{"formula": "CaBiS2F", "sg": "P4/nmm, No. 129", "xc": "HSE06+D3", "computed bandgap [eV]": 1.02}